{"formula": "Cu2Co5", "sg": "No. 71", "xc": "DFT (r2SCAN)", "E_f [eV/atom]": 0.1}
{"formula": "Mo3Ta4", "sg": "No. 166", "case": "neutral Mo_Ta (site 1 of 2), 28-atom cell, Mo-rich growth conditions", "xc": "rMS-RPBEl", "remark": "doubtful: it includes the strain energy of another functional's geometry", "E_f [eV]": -0.5}
{"formula": "CsC2N5", "sg": "No. 15", "xc": "r²SCAN+SOC", "remark": "doubtful", "m_h* (harmonic average over directions) [mₑ]": 5.653}
{"formula": "Ta2W3Si10", "sg": "C2/m", "xc": "PET-OMat-S (machine-learned potential)", "minimum optical phonon frequency ω_min at the Γ point (imaginary modes negative) [cm-1]": 112.6}